Li2VSe2 (I222)
functional: DFT-PBE
remark: doubtful: it includes the strain energy of another functional's geometry
energy measured from that of the P-4m2 ordering with an unlike-pair fraction of 67%: -20.61 meV atom⁻¹